Q: What does DD-r2SCANH give for ScInN2 (Pmmn) (-2% uniaxial strain along [001])?
A: The computed direct gap Eg,dir is 3.371 eV.

Task: estimate the PBEsol result for C1 Hf1 N3 Ti3 (P4/mmm, no. 123).
Answer: bulk modulus B 282 GPa